Calculated properties

neutral Zr–O bond hydrolysis in Zr(OH)3–OZr(OH)3 (ZrO2 cluster model) in water (hydrolyzed in pure water, 2 more waters included explicitly) was studied in PBE0-D3(BJ)/SMD//B3LYP-D4 (remark: this method missed its lab check; includes the metal's uptake of water; the metal may hold too few waters; forms with a further bridge, which can be much lower, were left out), where its G(reactant complex) − G(separated reactants) at 25 °C equals -43.4 kJ mol⁻¹ and its product-complex free energy at 25 °C, referenced to the free reactants equals -4.4 kJ mol⁻¹.

Si–Si bond cleavage in the SiGe cluster model Si(OH)3-Si(SiH3)2GeH3 by OH⁻ in aqueous solution (associative pathway, 3 additional explicit waters, etchant concentration 1 mol/L) was studied in ωB97M-V/SMD//B3LYP-D4 (remark: this method missed its lab check; the change with temperature is unreliable), where its activation free energy at 80 °C (largest rise from the reactants or any earlier minimum) equals 55.1 kJ mol⁻¹ and its base-10 logarithm of the per-bond Eyring rate in s⁻¹ at 80 °C and an etchant concentration of 1 mol L⁻¹ equals 4.7.

the second intermediate in the aqueous cleavage of the Ge-Ge bond of Ge(OH)-Ge at a corner of a ten-atom cage cut from germanium and capped with H, as on a (111) face (a cluster model of germanium) by water (3 further explicit waters, in pure water, associative path; at this point: with the bond broken and a new group on the center) was studied in ωB97M-V/SMD//B3LYP-D4, where its intrinsic atomic orbital (IAO) charge on the Ge center equals 0.91 e and its IAO partial charge of the leaving germanium atom equals -0.35 e.

The (Li_{Ga}–B_{Ga}) defect complex in hexagonal gallium mononitride (net magnetization 1 μB (q = -1), 0 μB (q = -2)) was studied in HISS (remark: from an extrapolated curve; such barriers missed their lab check, and real ones can be far lower), where its classical activation energy for hole capture at charge -2, from the CC diagram equals 0.28 eV.

One impact of a neutral 25 eV H atom on Si(100)-(2×1) surface with all dimers doubly occupied by Cl (one per dimer atom) (vertical incidence, aimed 0.1 Å from the highest Si, line passing 0.75 Å from an Cl at z = +1.9 Å and 0.10 Å from an Si at z = 0 (z up from the top), slab 0 K, at the projectile's peak force) was studied in r²SCAN molecular dynamics (remark: one trajectory, not a mean), where its F_projectile equals 67.4 eV/Å, its internuclear distance between the projectile and the closest Si atom equals 0.79 Å and its projectile kinetic energy Ek equals 9.84 eV.

Ca_{Mo} in molybdenum monophosphide (#187) was studied in r²SCAN, where its partial charge on calcium from Bader analysis equals 1.21 e, its atomic magnetic moment of calcium equals 0 μ_B, its Ω_rel equals 11.6 Å^3, its minimum Ca-P distance equals 2.60 Å and its minimum Ca-Mo distance equals 3.19 Å.

The reaction Ga(C2H5)3(g) → Ga(C2H5)2* + C2H5* (dissociative adsorption; Ga(C2H5)2 goes to the As atom and C2H5 to the Ga atom) at two bonded surface atoms (bare Ga and bare As) on clean GaAs(111)A-2×2 (1.66 nm² cell) was studied in transition-state theory on rev-vdW-DF2//r²SCAN+rVV10 (remark: r2SCAN+rVV10 missed its lab check on barriers), where its log10 k (s⁻¹) for barrier crossing from the adsorbed state, 400 °C equals 10.7, its log10 k (s⁻¹) for barrier crossing from the adsorbed state, 550 °C equals 10.9 and its log10 k (s⁻¹) for barrier crossing from the adsorbed state, 700 °C equals 11.1.

Within PW6B95-D3(BJ)//ωB97X-D3(BJ), the product complex of the gas-phase protolysis Ni(CH2CHCH2)Cp + HBr → Ni(CH2CHCH2)Br + CpH (S = 0) (remark: not checked against measurements) is found to have a H(298 K) − ΣH(free reactants, 298 K) of -48.4 kJ mol⁻¹.

Within r²SCAN+rVV10, orthorhombic antipolar ZrO2 (space group No. 61, Pbca) containing calcium on 3.12% and tungsten on 3.12% of its cation sites (unstressed, disorder represented by a single Zr30CaWO64 quasirandom cell) is found to have an average Bader charge of Ca of 1.58 e, an average Bader charge of Zr of 2.69 e, an average Bader charge of W of 3.14 e and an average Bader charge of O of -1.33 e.

Within HSE06//r²SCAN+rVV10, 14.9 HF nm⁻² on initially bare 4H-SiC(11-20) (surface area of 1.07 nm² per cell) (remark: a rebuilt layer, which a real surface needn't reach; r2SCAN+rVV10 missed its lab check on level shifts) is found to have a highest occupied state of the slab's upper half relative to the vacuum level of -7.42 eV and a LUMO energy of the top half of the slab with respect to the vacuum level of -3.32 eV.

Within r²SCAN+rVV10, the reaction GeH4 → GeH3* + H* (dissociative adsorption) on adsorbate-free Al(111) (A = 1.10 nm² per surface cell) is found to have a ΔZPE‡ (transition state minus adsorbed state) of -0.11 eV, a ZPE contribution to the saddle-point energy relative to the separated reactants of -0.10 eV, a ZPE(adsorbed state before reaction) − ZPE(separated reactants) of 0.01 eV and a ΔE_ZPE of the product state, referenced to the separated reactants of -0.06 eV.

Within r²SCAN, MgZnO2 (Pmc2₁) containing 6.6×10²⁰ cm⁻³ W dopants on Mg sites (W occupancy of 3.12% of the Mg sites) (ordered alloy, charge-neutral dopants repeated periodically, cell at the pristine-host r2SCAN lattice, dopant site symmetry m (Cs), spin-orbit omitted) (remark: not checked against measurements; another form is close in energy, and other methods may prefer it) is found to have an EF relative to the CB edge (undoped host, rigid bands, equal number of added electrons) of 0.752 eV and a D(EF) for rigid bands of the pure host at matched electron density of 1.6e+21 per eV per cm³.

Within r²SCAN, Co_i in amorphous Y2O3 (charge state 0, averaged over the lowest-energy site in each cell) (remark: a learned potential made the glass) is found to have an atoms-in-molecules (AIM) charge on Co of 0.14 e and a total magnetization of 1 μ_B.

the reaction of the F⁻ anion with SiH2(GeH3)–GeH3 (model compound for SiGe) that cleaves the Si–Ge linkage in water (associative pathway, 2 additional explicit waters, etchant concentration 1 mol/L) was studied in ωB97M-V/C-PCM//B3LYP-D4 (remark: this method missed its lab check; ωB97M-V's barriers for Ge and SiGe are far above those from measured etch rates), where its activation free energy at 25 °C (largest rise from the reactants or any earlier minimum) equals 54.8 kJ mol⁻¹ and its base-10 logarithm of the per-bond Eyring rate in s⁻¹ at 25 °C and an etchant concentration of 1 mol L⁻¹ equals 3.2.

2H-MoTe2:P (P63/mmc, [P] = 2.6×10²⁰ cm⁻³, 1% of Te sites) (non-SOC calculation, bulk layered phase, ordered array of charge-neutral dopants, undoped lattice constants from r2SCAN+rVV10) was studied in LAK on r²SCAN+rVV10 geometries (remark: not checked against measurements; the valence band edge is ill-defined), where its doping-induced energy shift of the lowest VBM sublevel, minority spin equals -0.088 eV, its spectral weight of the lowest minority-spin level formed by the splitting of the top of the valence band equals 63 %, its energy shift on doping of the second-lowest component of the split valence band maximum in the minority-spin channel equals 0.278 eV and its minority-spin spectral weight carried by the second-lowest level arising from the splitting of the valence band maximum (VBM) equals 34 %.

Within r²SCAN+rVV10, an O vacancy near the interface of amorphous La2O3 on amorphous SiO2 (1.2 Å into the amorphous SiO2 from interface 1, total charge 0, reaction: Si-Si + HF → Si-F + H-Si) (remark: one path at one site in one model; may include a change elsewhere in the stack; not checked against measurements) is found to have a forward reaction barrier of 1.53 eV.

Within HSE, Sb_{C} in cubic diamond (carbon) (charge 0, spin 1/2, about C3v symmetry, nucleus: C with 4 C at 1.54 to 1.55 Å, 6.13 Å from the atom with the most spin) (remark: the cell is far too small for this state) is found to have a principal ¹³C hyperfine coupling constant of smallest magnitude of 36.0 MHz, a principal ¹³C hyperfine coupling constant of intermediate magnitude of 36.0 MHz, an A(¹³C) principal value (largest in magnitude) of 36.1 MHz and a core-polarization correction to the ¹³C Fermi-contact hyperfine coupling of 0.91 MHz.

Within r²SCAN+rVV10 on rescaled r²SCAN geometries, Ar bound to the Co vacancy in cobalt monoaluminide (#221) (8 Al and 6 Co around the argon atom) (remark: not checked against measurements; run without spin, though r2SCAN would give the crystal moments; the small cell strains the interstitial, raising its energy) is found to have an Eb of interstitial Ar to the vacancy (no ZPE, Eb > 0 for attraction) of 5.36 eV and a zero-point-corrected vacancy binding energy E_bind of interstitial Ar (ZPE from r2SCAN, positive when binding is favorable) of 5.39 eV.

Within r²SCAN ΔSCF on r²SCAN+rVV10 geometries, a Hf atom (bonded to 4 Cl, and to 2 O of the surface) of intact adsorbed HfCl4 on bare (010)-oriented β-Ga2O3 surface (coverage = 0.73/nm2) (remark: not checked against measurements; the surface is metastable, as it has a lower form; at best metastable, as a reacted form is lower; a bond of the surface opens; less sure for a transition metal in a compound) is found to have a shift in Hf 4f7/2 core ionisation energy relative to hafnium attached to 4 Cl in HfCl4 gas of -1.19 eV, an initial-state contribution to the hafnium 4f7/2 chemical shift from hafnium with 4 bonded chlorine neighbours in HfCl4 vapour of 0.00 eV and a Hf 4f7/2 core-level shift minus its initial-state part, relative to Hf bonded to 4 Cl in gas-phase HfCl4 of -1.19 eV.

HCOO adsorbed on Ir(111) with an Cl precoverage of 7.8 nm⁻² (in-plane cell area 1.03 nm²) was studied in r²SCAN+rVV10//rev-vdW-DF2 (remark: the same calculation in rev-vdW-DF2 missed its lab check on clean surfaces; the search may have missed a lower arrangement of the layer), where its E_form (ref. H2O(g), CH4(g), H2(g)) equals 2.12 eV and its change in adsorption energy relative to the clean surface (positive = weaker binding) equals 0.99 eV.

A surface N atom (bonded to H and 2 Si, and to Al of the adsorbate; 0.8 Å below the adsorbate-free surface's top heavy atom) beside intact adsorbed AlMe2Cl on amorphous Si3N4 with 4.3 F and 4.3 NH per nm² (coverage 0.86 per nm²) was studied in r²SCAN on r²SCAN+rVV10 geometries (remark: one small patch, and a learned potential made the glass; the surface is metastable, as it has a lower form), where its atoms-in-molecules (AIM) charge on N in the ground state equals -2.03 e and its final-state partial charge on N from Bader analysis, including the charge of the core hole equals -1.63 e.

Rh(EtCp)(cod) adsorbed on Rh(211) precovered with 7.3 CO per nm² (1.78 nm² cell, cod: 1,5-cyclooctadiene) was studied in rev-vdW-DF2, where its adsorbate net charge from Bader charge analysis equals 0.71 e, its work function change upon adsorption, ΔΦ equals -1.48 eV and its upper end of the adsorbate's harmonic vibrational spectrum equals 3121 cm^-1.

The reaction Zr-O + H2S → Zr-SH + H-O of one molecule with one Zr-O bond in a-ZrO2 (product of attack at the Zr of one ZrO7 unit, on a typical 2.13 Å bond whose leaving O was shared by 3 Zr at 123° and 127° to it) was studied in r²SCAN+rVV10 (remark: a learned potential made the glass; other bonds change too; the molecule splits at another bond first; the attacked bond doesn't fully break), where its Bader charge on Zr at the site of attack equals 2.61 e, its Bader charge on the leaving O atom equals -1.38 e, its Bader charge on the S atom of the molecule equals -0.72 e and its Bader charge on the transferred H atom equals 0.63 e.

Ga on Ge's site next to Si on Ge's site in rutile GeO2 (P42/mnm) (charge +1, spin 1, about Cs symmetry, nucleus: Ge with 6 O at 1.82 to 1.98 Å, 1.98 Å from the atom with the most spin) was studied in HSE, where its ⁷³Ge quadrupolar coupling constant equals 20.7 MHz, its asymmetry parameter η equals 0.16, its spin density integrated over the atom's Voronoi cell equals -0.008 electrons, its s-projected spin magnetization within the atom's PAW sphere equals -0.003 electrons, its integrated p spin density inside the atomic PAW sphere equals -0.007 electrons and its integrated d spin density inside the atomic PAW sphere equals -0.002 electrons.